First-principles data

According to AM05, In2AlGaO6 (space group R3) (-1% biaxial strain in the (0001) plane) has a calculated direct gap E_g,dir of 2.236 eV.

At the HSE06@PBE level, a two-dimensional crystal of arsenic triselenide (+2.4% biaxial strain in its plane) shows a calculated direct gap E_g,dir of 2.481 eV.

According to HSE06@PBE, hafnium germanate (space group Cmmm) (+0.75% uniaxial strain along [010]) has a calculated direct gap E_g,dir of 3.224 eV.

At the LDA level, Ta3VO10 (space group Pm) (at 3 GPa) shows a calculated direct gap E_g,dir of 1.746 eV.